Simulation summary

DFT-r2SCAN gives the Σ7(321)[-111] symmetric tilt GB of CsCl-type RuAl with Co replacing Ru (GB solute coverage = 1.0 atoms nm⁻²) (remark: not checked against measurements) a segregation energy at the most favorable site relative to the corresponding bulk RuAl site, negative if segregating of -0.46 eV.